Calculated properties

crystal	symmetry	case	theory	remark	result
the aqueous cleavage of the Si-C bond of SiF3-CH2NH2 (a cluster model of a low-k film, as made or after a plasma) by HF2⁻	-	3 further explicit waters, etchant at 1 mol/L, associative path	LC-ωPBE-D3(BJ)/SMD//B3LYP-D4	this method missed its lab check	G_rel of the 1st intermediate (adduct, T = 25 °C, referenced to separated reactants) -66.3 kJ/mol; Gibbs free energy of TS2 (Si–F bond formation) relative to the separated reactants at 25 °C -37.9 kJ/mol; G_rel of intermediate 2 (adduct, 25 °C, reference: reactants at infinite separation) -73.7 kJ/mol; Gibbs energy of the third transition state relative to the separated reactants (Si-C breaks and 3 H transfers, 25 °C) 56.4 kJ/mol; G_rel of the product complex (25 °C, reference: infinitely separated reactants) -171.3 kJ/mol
the reaction CH2CHC* → CHCHC* + H* on Al/Cu-terminated η2-CuAl(001) (axes b < c < a)	-	-	r2SCAN+rVV10//rev-vdW-DF2	not checked against measurements	ΔE of reaction with adsorbates at infinite separation 0.61 eV
α-Ga2O3 (R-3c) with a 6.25% Ge fraction on the Ga sublattice (2.6×10²¹ cm⁻³)	-	periodic neutral impurities, r2SCAN lattice of the undoped host, spin-orbit coupling neglected	HSE06 on r2SCAN geometries	not checked against measurements	ε_F − ε_c for the undoped host with a jellium background at matched electron concentration 1.926 eV
a-InGaZnO4 obtained at a quenching rate of 3 K ps⁻¹	-	O atom (bonded to 1 Ga and 3 Zn; 2.79 Å from the defect) at an O vacancy with one H 4.4 Å away (charge +1; as H on metal; the missing O was bonded to 2 Ga and 1 Zn; the metals nearest to the vacant site are Ga at 1.8 Å, Ga at 2.0 Å, Zn at 2.7 Å, Zn at 2.9 Å and Zn at 3.2 Å)	LAK on r2SCAN geometries	such values missed their lab check; a learned potential made the glass	¹⁷O NMR quadrupolar coupling parameter C_Q 2.41 MHz
anatase TiO2 co-doped with 1 Zn on Ti and 2 F on O sites per 16 formula units	-	minimum-energy configuration among those examined, no residual stress, sp. gr. P-4m2, anatase parent-cell axes (a ≤ b), monodomain at constant strain and 0 K	GGA-PBEsol	the same calculation in r2SCAN+rVV10 missed its lab check	dielectric constant along b between fields of ±1 MV/cm 58.1; induced polarisation along the b axis at 1 MV/cm 5.05 μC/cm2; stored energy density at 1 MV/cm along the b axis 2.51 J/cm³
decomposition of CoH(PF3)4* to CoH(PF3)3* + PF3* on Si-terminated CoSi2(111) with an overlayer of 16.1 Si atoms nm⁻²	-	slab cell with a surface area of 1.49 nm²	harmonic transition-state theory on rev-vdW-DF2	this method missed its lab check on clean surfaces' barriers; the barrier may be too high, as the path starts above the reactants' lowest state; the saddle is mainly another motion than the bond's breaking; may be too fast, as any rise to the separated fragments isn't counted	log₁₀ of the forward rate constant k_f (s⁻¹) at 200 °C 1.7; log₁₀ of the forward rate constant k_f (s⁻¹) at 300 °C 3.4; log₁₀ of the forward rate constant k_f (s⁻¹) at 400 °C 4.6; log10 of the reactive sticking probability at 300 °C -10.0
clean Au(111)	-	ordered monolayer of the carboxylic acid C12H24O3 (R-COOH → RCOO* + ½ H2, R = 11-hydroxyundecyl), packing density 4.58 molecules/nm², 1 per supercell	r2SCAN+rVV10 on rev-vdW-DF2 geometries	this kind of calculation missed its lab check; such changes were mostly too negative; without the herringbone reconstruction	change in work function after coating (Δφ) -0.39 eV
the reaction Si3H8* → SiH3SiHSiH3* + H* on Si-terminated TaSi2(10-12) precovered with 7.9 Br per nm²	-	1.53 nm² cell	RPBE//rev-vdW-DF2	the surface itself rearranges; an adsorbed state may be short-lived; it may split as it lands; the layer has a lower arrangement that the search missed; the layer rearranges into a higher form than its reference, and a lower one may exist; may include a further rebuilding of the surface; only an estimate, as no saddle converged; the reactant is unbound in this method, so this means little	forward activation barrier from the adsorbed reactant 2.75 eV
MoSi2	I4/mmm, no. 139	molybdenum atoms randomly occupying silicon lattice sites, 5% of Si sites or 3.2 defects per 100 total sites, initial magnetic moments parallel, no phonons, isotropic average	r2SCAN + Kubo-Greenwood on PBEsol geometries	the true value may be far higher, owing to localization; the host has few or slow carriers, so it may be off severalfold; this functional tends to overestimate metals' moments; relaxed without spin	residual electrical resistivity of the up-spin subband alone (initial moments taken as spin up) 840 μΩ·cm; spin-down residual resistivity (spin antiparallel to the initial moments) 820 μΩ·cm
elementary step SiH4* → SiH3* + H* on NbSi2(10-12) (Si termination) with N(CH3)2 pre-adsorbed at 3.9 per nm²	-	slab cell with a surface area of 1.53 nm²	harmonic transition-state theory on optB88-vdW//rev-vdW-DF2	the same calculation in rev-vdW-DF2 missed its lab check on clean surfaces' barriers; the layer rearranges into a higher form than its reference, and a lower one may exist; it may split as it lands	log₁₀ of the forward rate constant k_f (s⁻¹) at 200 °C 13.0; log₁₀ of the forward rate constant k_f (s⁻¹) at 300 °C 13.1; log₁₀ of the forward rate constant k_f (s⁻¹) at 400 °C 13.1
regular Zn atom (as a self-trapping site) near the interface of amorphous HfO2 on amorphous InGaZn4O7	-	6.8 Å into the amorphous InGaZn4O7 from interface 1, at a site bonded to 4 O, Fermi level at the VBM of amorphous InGaZn4O7	r²SCAN	one site in one model; not checked against measurements	energy to form charge state 0 from the neutral as-built site 0.00 eV
N dangling bond backed by two Si and one Ga, with the N replaced by O, near the Si3N4/polar Al0.25Ga0.75N interfaces	-	d = 1.1 Å into a-Si3N4 from the metal-polar (0001) Al0.25Ga0.75N interface (#1)	HISS	one site in one model; not checked against measurements	passivation reaction energy (negative if exothermic) exchanging atoms with O2 molecules and N2 molecules at a Fermi level at mid-gap of Al0.25Ga0.75N -4.07 eV
In–O bond cleavage in InF2(H2O)-OIn(OH)2(H2O) (a cluster model of In2O3) by HF together with H3O⁺ in aqueous solution	-	alternative to the lowest reaction path found, bond from metal to entering group formed first, 3 extra explicit waters, c(etchant) = 1 mol/L, etchant fragments already together	PBE0-D3(BJ)/SMD//B3LYP-D4	this method missed its lab check; the metal has fewer neighbors than in many solids, so may react far more easily than its film; the metal may hold too few waters; ωB97M-V's barriers on metals are below measured ones; forms with a further bridge, which can be much lower, were left out	activation free energy at 25 °C (largest rise from the reactants or any earlier minimum) 46.4 kJ/mol
vacant O site with NH introduced, near the interface of amorphous Al2O3 on amorphous InGaZnO4	-	a-Al2O3 side of interface 1, d = 5.1 Å	HSE	one site in one model; a metastable level; the passivant doesn't stay bonded at the defect; this method missed its lab check	(+2/+1) charge transition level above the a-InGaZnO4 VBM 1.66 eV
amorphous indium gallium oxide with an atomic In:Ga ratio of 2:1	-	H on metal at an O vacancy holding one H (charge +1)	HSE06 on r2SCAN geometries	such values missed their lab check, which had only other elements; a learned potential made the glass; some sites aren't minima in HSE06; some sites include a lasting rearrangement of the glass	²H NQCC magnitude abs(C_Q), averaged over the 5 sites where it is bonded to 3 In 0.037 MHz; ²H NQCC magnitude abs(C_Q), averaged over the 8 sites where it is bonded to 1 In and 1 Ga 0.063 MHz
OH-terminated α-cristobalite SiO2(101), 4.9 single SiOH/nm²	-	reaction O-Fe(acac)2* + H2O → O-Fe(OH)(acac)* + Hacac (co-reactant's ligand exchange; following O-H* + Fe(acac)3 → O-Fe(acac)2* + Hacac; the grafted Fe is bonded to one O of the surface), in-plane supercell area 1.63 nm²	rev-vdW-DF2//r2SCAN+rVV10	r2SCAN+rVV10 missed its lab check on barriers; a higher saddle may lie on the way; a lower path may exist	E_a from the adsorbed state 0.90 eV; relative energy of the transition state (zero = separated reactants) 0.12 eV; reverse barrier from the adsorbed products 0.04 eV; energetic span δE, max(E_j − E_i) with state j after state i, desorption included 1.39 eV
monoclinic HfO2	P21/c	Ti on Hf's site next to Zr on Hf's site, charge -2, spin 1, about C1 symmetry, nucleus: Hf with 7 O at 2.05 to 2.27 Å, 3.39 Å from the atom with the most spin	HSE	-	net unpaired spin inside the atomic Voronoi polyhedron 0.010 electrons; d contribution to the site's PAW-sphere spin magnetisation 0.009 electrons
O vacancy near the interface of nitrided SiO2 on Si0.75Ge0.25(110) strained to Si	-	within amorphous SiO2 at 3.4 Å from interface 1, bonded neighbors of site: 2 Si, E_F − E_V(Si0.75Ge0.25) = 0, vs. molecular O2	HISS	one site in one model; not checked against measurements	E_form(q = +2) 7.66 eV; E_form(q = +1) 7.60 eV; E_form(q = 0) 6.04 eV
O vacancy with added S near the HfO2/Si(001) interface	-	in amorphous HfO2, 0.3 Å from interface 1, where the upper (001) face of Si meets HfO2	r²SCAN	one site in one model; not checked against measurements	energy released on binding a free S atom, with the defect in charge state +1 both before and after 5.28 eV
clean w-ZnO(10-10)	-	reaction Hf(NEtMe)4 → Hf(NEtMe)3* + NEtMe* (dissociative adsorption), in-plane supercell area 1.34 nm²	r2SCAN+rVV10	this method missed its lab check on barriers; a higher saddle may lie on the way; a lower path may exist; crowded by its periodic images; other bonds change too; the saddle covers only a later part of the step; the saddle covers only part of the step	reverse activation energy from an intermediate 0.49 eV
gas-phase ligand exchange TaH3Cp2 + Zn(C2H5)2 → TaH2(C2H5)Cp2 + ZnH(C2H5)	-	-	transition-state theory with Eckart tunneling on PBE0-D3(BJ)//ωB97X-D3(BJ)	not checked against measurements; part of the path wasn't followed, so the barrier may be higher	log10 of the high-pressure-limit rate constant (cm³ molecule⁻¹ s⁻¹) at 100 °C -28.7; log10 of the high-pressure-limit rate constant (cm³ molecule⁻¹ s⁻¹) at 200 °C -26.1; log10 of the high-pressure-limit rate constant (cm³ molecule⁻¹ s⁻¹) at 300 °C -24.3; log10 of the high-pressure-limit rate constant (cm³ molecule⁻¹ s⁻¹) at 400 °C -23.1
gaseous Ru(CO)2(CNMe)	-	name: dicarbonyl(methyl isocyanide)ruthenium	binary-encounter-Bethe (BEB) theory on G0W0 levels//ωB97X-D3(BJ)	not checked against measurements	electron-impact ionization rate constant (Maxwellian EEDF, T_e = 2 eV) 2e-15 m³/s; electron-impact ionization rate constant (Maxwellian EEDF, T_e = 3 eV) 9.3e-15 m³/s; electron-impact ionization rate constant (Maxwellian EEDF, T_e = 5 eV) 4.1e-14 m³/s; electron-impact ionization rate constant (Maxwellian EEDF, T_e = 10 eV) 1.7e-13 m³/s
a-In–Ga–Zn–O with cation ratio In:Ga:Zn = 10:1:1	-	O atom (bonded to 4 In; 3.35 Å from the defect) at interstitial H (charge -1; as H on metal; nearest metals In at 1.7 Å, Zn at 2.2 Å, Ga at 3.0 Å, In at 3.1 Å and In at 3.5 Å)	HSE06 on r2SCAN geometries	such values missed their lab check; a learned potential made the glass; usually not the lowest form at this charge; includes a lasting rearrangement of the glass; the sign means little, as η is near 1	¹⁷O NMR quadrupolar coupling parameter C_Q 1.31 MHz
BAs:C (F-43m, N_C = 5.7×10²⁰ cm⁻³, 1.56% of As sites)	-	periodic neutral impurities, r2SCAN lattice of the undoped host, spin-orbit coupling neglected	TASK on r2SCAN geometries	the same calculation in HSE06 missed its lab check	m*_h,opt 0.295 m₀; ħω_p 1.63 eV